DFT results

| Formula | Case | Theory | Remark | Minimum segregation energy over all sites, relative to a substitutional site in bulk NiAl (negative if bound) [eV] |
|---|---|---|---|---|
| cobalt atom replacing nickel at the Σ3 [1-10](111) symmetric tilt grain boundary in NiAl of CsCl type | one solute per 0.57 nm² of boundary area | PBEsol | not checked against measurements | -0.04 |